With ωB97M-V/C-PCM//B3LYP-D4, we obtain for Ta–O bond scission in TaO(OH)₂-OTaO(OH)₂, a molecular model of Ta₂O₅, via acidic hydrolysis with H₃O⁺ in water (hydrolysis reaction, 4 additional explicit waters, etchant concentration 1 mol/L) (remark: this method missed its lab check; the change with temperature is unreliable; the metal has fewer neighbors than in many solids, so may react far more easily than its film; the metal may hold too few waters; ωB97M-V's barriers on metals are below measured ones; forms with a further bridge, which can be much lower, were left out) a log10 of the Eyring rate constant per bond (s⁻¹) at 80 °C and 1 M etchant of -1.3 and a log10 of the Eyring rate constant per bond (s⁻¹) at 160 °C and 1 M etchant of 1.3.

Calculations on the point defect Siᵢ in o-HfO₂ (space group Pca2₁) (at the global minimum of its migration energy profile) with PBEsol (remark: a rival form or path lies close; not checked against measurements) yield a relaxation volume in charge state +4 with the Fermi level at the valence band maximum of 16.2 Å^3 and a relaxation volume for q = +4, EF at the CBM of 23.6 Å^3.

With rev-vdW-DF2 on r2SCAN+rVV10 geometries, we obtain for the reaction P=O + H2O → P(OH)-OH of one molecule with one P=O bond in phosphosilicate glass with one P to eight Si (modelled as Si32P4O74) (at one 1.45 Å bond picked for a low transition state and for a low product, with the attacked P bonded to 4 O, and the double bond's O to 1 P) (remark: not checked against measurements; the glass is a bond-switching model) a relative energy ΔE of the reactant complex (free gas + empty glass = 0) of -0.23 eV.

With r2SCAN+rVV10, we obtain for the reaction Si-CH3 + HF → Si-F + CH4 of one molecule with one Si-CH3 bond in organosilicate glass (SiCOH) with one methyl group to each Si (modelled as Si22C22O33H66) (at one 1.86 Å bond picked for a low transition state, with the attacked Si bonded to 2 O and 2 C, and the leaving C to 3 H and 1 Si at angles of 110°, 111° and 112° to the bond, at the transition state) (remark: the glass is a bond-switching model) an imaginary normal-mode frequency with the remainder of the glass matrix immobilized of 642 cm-1, a Si–C distance (attacked atom to leaving atom) of 2.12 Å, a distance from the molecule-derived F to the attacked Si site of 2.04 Å, a distance between the F of the molecule and the transferred H of 1.26 Å and an internuclear distance r from the migrating H to the leaving-group C of 1.28 Å.

Calculations on the second transition state in the aqueous oxidation of the Si-H bond of Si(GeH3)F2-H (a cluster model of SiGe) by peracetic acid (3 further explicit waters, etchant at 1 mol/L, multistep oxidation; at this point: H-O forms, Si-H breaks, O-O breaks and H transfer) with B3LYP-D4/C-PCM yield a Si-H bond distance (bond to the leaving group) of 1.571 Å and an absolute value of the imaginary frequency of 552 cm-1.

With LAK ΔSCF on r2SCAN geometries, we obtain for an O atom (neighbours Ga at 1.78 Å (which has 4 O), Ga at 1.79 Å (4 O); 3.39 Å from the defect) at interstitial H (charge -1; as H on metal; nearest metals Zn at 1.6 Å, Zn at 1.8 Å, In at 2.7 Å, Zn at 3.2 Å and Zn at 3.6 Å) in melt-quenched amorphous InGaZnO₄ (quench rate 270 K/ps) (remark: not checked against measurements; a learned potential made the glass; the structure isn't a minimum in HSE06; usually not the lowest form at this charge; without the cell's charged background, about 0.2 eV higher per unit of positive charge) an O 1s chemical shift in binding energy, referenced to the average of all O sites in the defect-free film of -0.48 eV.

With PBEsol + Boltzmann transport, we obtain for CaCu₂Ge₂ (space group I4/mmm) (remark: the same calculation in r2SCAN missed its lab check) a λa at 295 K, electron mean free path from (ρλ)_a/ρph,a of 11.9 nm, a phonon-limited electron mean free path at 295 K along the c axis, calculated as ρλ divided by the phonon-limited resistivity of 13.4 nm, a current-weighted electron mean free path along the a axis at 295 K of 12.5 nm and a current-weighted electron mean free path along the c axis at 295 K of 13.5 nm.

With LAK on r2SCAN geometries, we obtain for InP (F-43m) with Cd on 3.7% of the In sites (7.3×10²⁰ cm⁻³) (periodic array of neutral dopants, at the undoped r2SCAN+rVV10 lattice, no spin-orbit coupling) (remark: not checked against measurements) an E_VBM − EF (pristine host, rigid bands, equal hole concentration) of 0.185 eV and an electronic density of states at EF from the undoped band structure, held rigid with the same number of valence band holes of 6e+21 per eV per cm³.

With transition-state theory on HSE06-D3(BJ)//r2SCAN+rVV10, we obtain for the etch step (*O)2SiF2 + H2S(g) → (*O)SiF2(SH) + *OH (H2S breaking the Si-O back bond) on α-quartz SiO₂(0001) surface with 9.7 geminal OH groups per nm² (in-plane cell area of 1.44 nm²) (remark: r2SCAN+rVV10 missed its lab check on barriers; a higher saddle may lie on the way) a log10 of the reaction rate per free site in s⁻¹ from the gas phase at 1 Torr and 25 °C of -25.4, a log10 of the reaction rate per free site in s⁻¹ from the gas phase at 1 Torr and 250 °C of -13.9, a log10 of the reaction rate per free site in s⁻¹ from the gas phase at 1 Torr and 600 °C of -7.6, a log base 10 of the per-second reaction rate constant of the adsorbed species at 25 °C of -23.0, a log base 10 of the per-second reaction rate constant of the adsorbed species at 250 °C of -8.3 and a log base 10 of the per-second reaction rate constant of the adsorbed species at 600 °C of -0.5.

With ωB97M-V/C-PCM//B3LYP-D4, we obtain for In–N bond scission in In(OH)₂(H₂O)-NHIn(OH)₂(H₂O), a molecular model of InN, via acidic hydrolysis with H₃O⁺ in water (hydrolysis reaction, 3 additional explicit waters, etchant concentration 1 mol/L) (remark: this method missed its lab check; the metal has fewer neighbors than in many solids, so may react far more easily than its film; the metal may hold too few waters; ωB97M-V's barriers on metals are below measured ones; forms with a further bridge, which can be much lower, were left out) a Gibbs energy of activation at 25 °C taken as the largest increase from the reactants or any preceding minimum of 84.5 kJ mol⁻¹ and a log10 of the Eyring rate constant per bond (s⁻¹) at 25 °C and 1 M etchant of -2.0.

Calculations on the reaction Ru(dmbd)(CO)3* → Ru(dmbd)(CO)2* + CO* on Al-terminated RuAl(100) (dmbd: 2,3-dimethylbutadiene) with RPBE//rev-vdW-DF2 (remark: the reactant is unbound in this method, so this means little) yield an energy barrier for the surface reaction from the adsorbed initial state of 0.85 eV.

Calculations on the point defect Ta_Al in CuAu-I Ga₀.₅Al₀.₅As (ordered phase of the alloy) with DD-RSH-CAM yield a zero-phonon energy for electron capture at a centre of charge +1 of 1.20 eV, a lattice reorganization energy λ (e⁻ capture, initial q = +1) of 0.11 eV, a PL peak position for radiative electron capture by the +1 charge state of 1.10 eV and an emission FWHM at room temperature for electron capture in charge state +1 of 0.17 eV.

With LDA, we obtain for Ca₃Hf₂O₇ (space group Cmc2₁) (remark: not checked against measurements) a static dielectric constant κ (at 0 K) of 20.7.

Calculations on MoO₂Cl₂/Co(0001), clean surface (coverage 1.19 × 10¹⁴ cm⁻², molecular state) with r2SCAN+rVV10 (remark: this method missed its lab check; partly dissociated, with a bond stretched by over 18%; at best metastable, as a reacted form is lower in r2SCAN+rVV10) yield an adsorption energy (negative if bound) of -2.76 eV.

With PBE0-D3(BJ)//ωB97X-D3(BJ), we obtain for cleavage of the CF₃–CN bond in gas-phase CF₃CN (parent molecule: trifluoroacetonitrile) (remark: not checked against measurements) a dissociation energy at 0 K of 4.86 eV.

Calculations on a surface Ru atom (bonded to 9 Ru, and to C of the adsorbate; 1.2 Å below the adsorbate-free surface's top heavy atom) beside the adsorbed product of the step Pt(MeCp)Me3 → C9H15Pt* + H* (Pt(MeCp)Me3 dissociates at a C-H bond of the ring's methyl) on Ru(0001) slab with an ordered (2×2) overlayer of O adatoms in threefold hcp positions (¼ monolayer) (surface coverage 0.99 nm⁻²) with r2SCAN on r2SCAN+rVV10 geometries (remark: the product may have lower forms) yield a Bader charge on Ru in the ground state of 0.07 e and a Q_Bader of Ru (final state, incl. core-hole charge) of -0.21 e.

With CCSD(T)//ωB97X-D3(BJ), we obtain for the scission of a free CF₂ClCF₂Cl molecule yielding two separate CF₂Cl fragments (parent molecule: 1,2-dichlorotetrafluoroethane) (remark: not checked against measurements) a dissociation energy at 0 K of 3.84 eV.

Calculations on the reactant complex of the gas-phase abstraction Ni(dmap)2 + OH → Ni(CH3N(CH3)CHCH(CH3)O)(dmap) + H2O (doublet; dmap: 1-dimethylamino-2-propoxide) with PW6B95-D3(BJ)//ωB97X-D3(BJ) (remark: not checked against measurements) yield a relative enthalpy ΔH at 298 K (isolated reactants taken as zero) of -140.2 kJ mol⁻¹.

Calculations on the gas-phase reaction Rh(EtCp)(chd) + H2 → RhH(chd) + EtCpH (chd: 1,3-cyclohexadiene) with ωB97M-V//PBE0-D3(BJ) (remark: not checked against measurements; the saddle lies below the separated products; oxidative addition wasn't searched) yield a HTS − ΣH(separated reactants) at 298 K, one step of 191.7 kJ mol⁻¹, a single-step Gibbs energy of the transition state relative to separated reactants at 298 K and 1 bar of 225 kJ mol⁻¹, a single-step Gibbs energy of the transition state relative to separated reactants at 500 K and 1 bar of 249 kJ mol⁻¹ and a single-step Gibbs energy of the transition state relative to separated reactants at 700 K and 1 bar of 273 kJ mol⁻¹.

Calculations on the etch step *TiCl2 + HCl(g) → *TiCl2-Cl + H (on 1 O) (HCl splitting its H-Cl bond) on chlorinated rutile TiO₂(110) surface with 2.6 terminal and 2.6 bridging Cl atoms per nm² (initial bond lengths of one Ti at the site: Ti–O 1.83, 1.84, 1.96, 2.01 Å and Ti–Cl 2.47, 2.50 Å, 1.15 nm² cell) with r2SCAN+rVV10 (remark: includes the strain of a crowded layer; sensitive to the slab's thickness; the saddle covers only a later part of the step) yield a zero-point energy contribution to the activation energy from the adsorbed state of 0.00 eV and a ZPE correction to the transition-state energy (vs. separated reactants) of 0.04 eV.

With optB88-vdW//rev-vdW-DF2, we obtain for the reaction Rh(chd)* + O* → Rh* + cyclo[CH(O)CH2CH2CHCHCH]* on Rh(111) (chd: 1,3-cyclohexadiene) (remark: this method puts whole depositions too far uphill) a ΔE of reaction with adsorbates at infinite separation of 0.63 eV.

With ωB97M(2)//PBE0-D3(BJ), we obtain for the gas-phase reaction MgMe2 + H2O → MgMe(OH) + CH4 (remark: not checked against measurements) a ΔH_rxn at 298 K of -137.0 kJ mol⁻¹.

Calculations on gaseous SeCl2 (name: selenium dichloride) with ωB97M-V//ωB97X-D3(BJ) yield an energy of the optimised cation relative to the vertically ionised molecule of -0.12 eV and a ΔE_relax (anion, neutral geometry → anion geometry) of -1.69 eV.

Calculations on WF₆ on the OH/H-terminated Si₀.₅Ge₀.₅(100) surface (OH on each dimer's Si, H on its Ge, on alternate sides of the row) (coverage 0.82 × 10¹⁴ cm⁻², molecular state) with r2SCAN+rVV10 (remark: not checked against measurements; one random arrangement of the alloy) yield an adsorption energy (negative if bound) of -0.65 eV.